DFT results

formula; space group; case; method; remark; result
SrYAl4; F-43m; +0.5% biaxial strain in the (110) plane; OFR2; -; "average DOS within approximately ±0.2 eV of the Fermi level 0.570 states/eV per atom; E(ε) − E(0) 0.355 meV atom⁻¹; mean in-plane stress (negative in compression) 0.721 GPa"
Nb2WSi6; C222, orthorhombic; -; WC; -; average DOS within approximately ±0.2 eV of the Fermi level 0.332 states/eV per atom
HfPdAgGa; F-43m, cubic; on the lattice of HfPdCuGa; HISS; -; "average DOS within approximately ±0.2 eV of the Fermi level 0.234 states/eV per atom; average Fermi velocity 7.141 10⁵ m/s"
ZnYSn2; I4/mmm; -; rev-vdW-DF2; -; "average DOS within approximately ±0.2 eV of the Fermi level 0.402 states/eV per atom; average Fermi velocity 8.193 10⁵ m/s"
TiMoPtAl3; Amm2; -; HSEsol; -; average DOS within approximately ±0.2 eV of the Fermi level 0.192 states/eV per atom
HgCdSTe; R3m, rhombohedral; on the lattice of HgZnSTe; LDA; -; average DOS within approximately ±0.2 eV of the Fermi level 0.038 states/eV per atom
CaPd2PAs; I4mm, tetragonal; -; LDA; -; average DOS within approximately ±0.2 eV of the Fermi level 0.386 states/eV per atom
BaCaLi2Zn2; P-3m1, trigonal; -; r2SCAN+SOC; -; average DOS within approximately ±0.2 eV of the Fermi level 0.775 states/eV per atom
In7Zn2; P-31m; -; r2SCAN; doubtful: it relaxed to a cell whose proportions differ from the given one's by over 8%; average DOS within approximately ±0.2 eV of the Fermi level 0.366 states/eV per atom
YNiLiSi2; I-4m2, tetragonal; -; r2SCAN; -; average DOS within approximately ±0.2 eV of the Fermi level 0.396 states/eV per atom
Pd5AgSe; P4/mmm, tetragonal; -; LDA; doubtful; average DOS within approximately ±0.2 eV of the Fermi level 0.488 states/eV per atom
rhombohedral Sb; R-3m; +2.25% shear strain between [1-100] and [0001]; PBEsol; -; "average DOS within approximately ±0.2 eV of the Fermi level 0.074 states/eV per atom; E(ε) − E(0) 1.815 meV atom⁻¹; shear stress τ 0.858 GPa"
GeSi7C2; R3m, rhombohedral; at 2 GPa; SG4; -; average DOS within approximately ±0.2 eV of the Fermi level 0.149 states/eV per atom
VTaC; P2_1/m, monoclinic; on the lattice of TiTaC; r2SCAN; -; "average DOS within approximately ±0.2 eV of the Fermi level 0.393 states/eV per atom; unscreened plasma energy averaged over polarisation directions 2.655 eV; bulk resistivity × MFP, directional mean 24.97 10⁻¹⁶ Ω m²"
EuVNiAs2; I-4m2; -; PBEsol+SOC; -; "average DOS within approximately ±0.2 eV of the Fermi level 0.941 states/eV per atom; maximum local spin moment 6.506 μB; largest absolute orbital contribution to an atom's magnetic moment 0.289 μB"
ScYPt2; Amm2, orthorhombic; -; r2SCAN+rVV10; -; "average DOS within approximately ±0.2 eV of the Fermi level 0.695 states/eV per atom; average Fermi velocity 4.326 10⁵ m/s"